[r2SCAN] orthorhombic tungsten aluminum oxide WAlO4 (Cmmm, orthorhombic), (100) face, d_slab = 12.7 Å: specific surface energy = 2.25 J/m2
[HSE12s+SOC] rhombohedral LaTlSeTe (R3m, rhombohedral), (11-20) face, d_slab = 11.2 Å (remark: doubtful: it includes the strain energy of another functional's geometry): specific surface energy = 0.51 J/m2
[HSE06] hexagonal intermetallic WRh3 (P6_3/mmc, hexagonal), (10-10) face, d_slab = 14.1 Å (remark: doubtful: it includes the strain energy of another functional's geometry): specific surface energy = 2.65 J/m2
[AM05] rhombohedral lithium rhenium oxide LiReO3 (R3c, rhombohedral), (11-20) face, d_slab = 10.1 Å (remark: doubtful: it includes the strain energy of another functional's geometry): specific surface energy = 1.31 J/m2
[HSE06] tetragonal intermetallic YMnAu4 (P4/mmm, tetragonal), (110) face, d_slab = 5.0 Å (remark: doubtful: it includes the strain energy of another functional's geometry): specific surface energy = 0.84 J/m2
[PBEsol] hexagonal molybdenum germanide MoGe2 (P6_222, hexagonal), (11-20) face, d_slab = 8.8 Å: specific surface energy = 1.59 J/m2
[r2SCAN] Nb4AlC2P (P-6m2), (11-20) surface, 6.4 Å film: specific surface energy = 2.56 J/m2
[r2SCAN] hexagonal titanium rhodium phosphide TiRhP (P-62m, hexagonal), (10-10) face, d_slab = 5.4 Å (remark: doubtful: it includes the strain energy of another functional's geometry): specific surface energy = 2.36 J/m2
[r2SCAN] trigonal rubidium lithium chromium bromide Rb2LiCrBr6 (P-3m1, trigonal), (10-10) face, d_slab = 18.9 Å: specific surface energy = 0.11 J/m2
[r2SCAN] CaCuO2 (Cmcm), (001) surface, 3.8 Å film: specific surface energy = 1.13 J/m2
[MACE-MPA-0 (machine-learned potential)] WMoSiGe3 (Cm), (010) surface, 6.5 Å film: specific surface energy = 2.02 J/m2
[HSE06] LaPdBi2 (P4/nmm), (100) surface, 9.3 Å film (remark: doubtful: it includes the strain energy of another functional's geometry): specific surface energy = 0.73 J/m2
[r2SCAN+rVV10+SOC] orthorhombic intermetallic Ti3Ru (Cmcm, orthorhombic), (010) face, d_slab = 13.3 Å (remark: doubtful: it includes the strain energy of another functional's geometry): specific surface energy = 2.31 J/m2
[BLYP] trigonal intermetallic W2RuIr4Cu (P3m1, trigonal), (11-20) face, d_slab = 5.5 Å (remark: doubtful: it includes the strain energy of another functional's geometry): specific surface energy = 2.51 J/m2
[PET-MAD-S 1.6 (machine-learned potential)] chalcopyrite CuBSe2, (110) face, d_slab = 9.3 Å: specific surface energy = 0.31 J/m2
[r2SCAN+SOC] CaSn2Te3 (Immm), (100) surface, 11.2 Å film (remark: doubtful: it includes the strain energy of another functional's geometry): specific surface energy = 0.40 J/m2
[r2SCAN] tetragonal intermetallic SrCuIn3 (I4mm, tetragonal), (100) face, d_slab = 4.5 Å: specific surface energy = 0.79 J/m2
[PBEsol] orthorhombic intermetallic Sc2MnRh3 (Cmmm, orthorhombic), (010) face, d_slab = 19.7 Å: specific surface energy = 1.88 J/m2
[r2SCAN] Sc4Zn3Al (R-3m), (11-20) surface, 9.4 Å film: specific surface energy = 1.46 J/m2
[r2SCAN+D4] orthorhombic AgIn2SbTe2 (Cmc2_1, orthorhombic), (100) face, d_slab = 13.7 Å (remark: doubtful: it includes the strain energy of another functional's geometry): specific surface energy = 0.31 J/m2
[r2SCAN] monoclinic intermetallic Ca2Pd2Ga (C2/c, monoclinic), (010) face, d_slab = 8.5 Å: specific surface energy = 1.09 J/m2
[HSE06] hexagonal yttrium platinum arsenide Y2PtAs2 (P6_3mc, hexagonal), (10-10) face, d_slab = 14.7 Å (remark: doubtful: it includes the strain energy of another functional's geometry): specific surface energy = 1.55 J/m2
[GAM] monoclinic zinc tungsten oxide ZnWO4 (P2_1/c, monoclinic), (010) face, d_slab = 9.3 Å (remark: doubtful: it includes the strain energy of another functional's geometry): specific surface energy = -0.46 J/m2
[HSE06] La3Sb (Pm-3m), (311) surface, 8.9 Å film (remark: doubtful: it includes the strain energy of another functional's geometry): specific surface energy = 0.81 J/m2